{"compound": "a-InGaZnO₄", "system": "O atom (bonded to 1 In, 1 Ga and 1 Zn; 1.76 Å from the defect) at interstitial H (charge +1; as a hydroxyl; nearest metals Ga at 2.5 Å, Zn at 2.5 Å, Zn at 2.5 Å, Zn at 2.6 Å and Ga at 3.0 Å)", "method": "r²SCAN", "remark": "such values missed their lab check; a learned potential made the glass", "oxygen-17 quadrupolar coupling C_Q [MHz]": -3.22, "quadrupolar asymmetry": 0.83}